hydroxylated monoclinic HfO2 (001) slab, 7.6 bridging OH per nm², etch step *Hf + *OH + HF(g) + H2O(g) → *Hf-F + H2O(g) + H2O(g) (HF turning OH into H2O, with H2O as the proton's relay), surface unit cell of 1.06 nm² | r²SCAN+rVV10 | length of the new Hf-F bond in the product: 1.96 Å